Q: What does DFT-r2SCAN give for the Σ11 (441)/(-2-25)[1-10] asymmetric tilt grain boundary in fcc Rh (remark: a lower structure may exist; may depend on the cell's size)?
A: The shortest Rh–Rh interatomic distance is 2.38 Å.